IrAsTe (space group Pmn21), -1% biaxial strain in the (100) plane; r²SCAN; atomic volume: 20 A^3/atom